Simulation summary

| Formula | Symmetry | System | Theory | Remark | Result |
|---|---|---|---|---|---|
| post-titanite CaGe2O5 | - | Nb on the Ge site (6-fold site), on 1 of 8 sublattice sites | HSE06 hybrid DFT | - | computed largest energy gap near the Fermi level 2.958 eV; computed gap between the highest occupied and lowest unoccupied levels 1.496 eV; total spin moment m_s of the cell 1 Bohr magnetons; highest spin magnetic moment among all atomic sites 0.529 Bohr magnetons |
| sodium thallium bismuth iodide Na2TlBiI6 | R3 | neutral I vacancy defect (site 2 of 2), supercell of 30 atoms | r2SCAN+D3(BJ) | - | total spin moment m_s of the cell 1 Bohr magnetons; highest spin magnetic moment among all atomic sites 0.473 Bohr magnetons |
| intermetallic MgAg3 | - | (0001) film, thickness ~7 Å, Cd replacing the outermost Ag atoms | GGA-PBEsol | doubtful | work function φ 4.15 eV |
| intermetallic FePt5Zn4 (110) | P4/mmm | d_slab = 7.9 Å | HSE06 hybrid DFT | - | magnetic moment 0.37 Bohr magnetons per atom |
| TaRu3 | P63/mmc | (0001) surface, 8.7 Å film | HSE06 hybrid DFT | - | computed E_gap 0.00 eV |
| intermetallic Mg4GaSn3 | P4/mmm | neutral Sn vacancy defect (site 2 of 2), 32-atom supercell, referenced to the pure elements | PET-MAD-S 1.6 (machine-learned potential) | - | energy of formation 0.46 eV |
| intermetallic Sr3Ag2Ga7 | C2/m | neutral Ag vacancy defect, 36-atom supercell, referenced to the pure elements | TM | doubtful: it includes the strain energy of another functional's geometry | energy of formation 0.82 eV |
| HgS2SeZn2 (11-20) | R3m | d_slab = 3.9 Å | vdW-DF3-opt1 | - | E_vac − E_VBM 6.15 eV |
| chromium | Pm-3n | - | GGA-PBEsol | - | near-Fermi-level density of states (DOS, window half-width ≈ 0.2 eV) 0.666 states/eV per atom |
| intermetallic La2AuCu | - | (110) film, film thickness ~8 Å, plane indexed on the ordered lattice, Ag replacing the outermost Au atoms | mBEEF | - | computed E_gap 0.00 eV |
| intermetallic Pd3AuZn | C2/c | - | SevenNet-0 (machine-learned potential) | - | volume per atom 15.7 Å³ per atom |
| Ra2LuSbO6 | Fm-3m | neutral O vacancy, 30-atom cell | GGA-PBEsol | - | mean outward relaxation of the nearest neighbours around the defect -0.011 angstrom; largest host-atom relaxation distance 0.145 angstrom |
| MoRh2 | Pnma | (100) surface, 7.1 Å film | r2SCAN meta-GGA | - | near-Fermi-level density of states (DOS, window half-width ≈ 0.2 eV) 1.108 states/eV per atom |
| VCo8 | I4/mmm | - | MACE-MPA-0 (machine-learned potential) | - | C44 143.1 GPa; VRH Poisson's ratio 0.288; v_L (polycrystal) 6.352 km/s; transverse sound velocity v_t of the polycrystalline aggregate 3.467 km/s; Debye temperature derived from elastic moduli 518.0 K |
| barium disilicide (010) | C2/m | d_slab = 4.2 Å | r2SCAN meta-GGA | - | near-Fermi-level density of states (DOS, window half-width ≈ 0.2 eV) 0.176 states/eV per atom |
| Hf2Ti2GeSi7 | C2 | neutral Si vacancy (next to 3 Hf, 5 Si and 2 Ti), 24-atom cell | vdW-DF3-opt1 | - | near-Fermi-level density of states (DOS, window half-width ≈ 0.4 eV) 0.480 states/eV per atom |
| intermetallic CrRh2 (0001) | P63/mmc | d_slab = 6.4 Å | SCAN+rVV10 | doubtful: it includes the strain energy of another functional's geometry | γ_surf 1.81 J m-2 |
| intermetallic CaHfZrIr2 | I-4m2 | - | WC | doubtful: it includes the strain energy of another functional's geometry | energy of mixing ΔE_mix (reference states: CaHf2Ir2 and CaZr2Ir2, both in space group I4/mmm) 0.102 meV/atom |
| intermetallic Ti2Rh9Zn | P4/mmm | - | r2SCAN meta-GGA | - | cell parameter a 3.809 angstrom; c-axis length 11.46 angstrom |
| YRu4P2 | P42/mnm | - | vdW-DF2 | doubtful: it includes the strain energy of another functional's geometry | heat of formation -0.46 eV/atom |
| palladium nickel sulfide PdNi2S4 | I41/amd | neutral S vacancy defect, supercell of 28 atoms | DFT-LDA | - | near-Fermi-level density of states (DOS, window half-width ≈ 0.4 eV) 0.539 states/eV per atom |
| indium gallium aluminum phosphide InGa2Al5P8 | Pm | Zn on the Al site (site 3 of 5), on 1 of 10 sublattice sites | GGA-PBEsol | - | computed largest energy gap near the Fermi level 1.314 eV; computed gap between the highest occupied and lowest unoccupied levels 0.000 eV |
| Ag3PSe4 | P-43n | neutral P vacancy defect, 32-atom supercell, referenced to the pure elements | MS-PBEl | doubtful: it includes the strain energy of another functional's geometry | energy of formation 2.64 eV |
| cesium hexachlorocerate(IV) | Fm-3m | (111)-oriented surface, d_slab = 12.2 Å | HLE16 | - | E_vac − E_VBM 8.68 eV |